Crystal & Space group & Functional & Electronic density of states N(E_F) with SO coupling [per eV per atom] \\
\hline
AgOs2O2Br6 & Cm, no. 8 & r2SCAN+rVV10 & 0.49 \\
MnRhBi3 & Cmmm, no. 65 & r2SCAN+rVV10 & 0.38 \\